Simulation summary

compound  space group  functional  result
La4Mg3Ga  R-3m, No. 166  DFT-HSE06  lowest optical phonon at the zone centre (negative if imaginary) 63.56 cm⁻¹
BaTiN2  I-42d, No. 122  PET-MAD-S 1.6 (machine-learned potential)  volume 17 Å³ per atom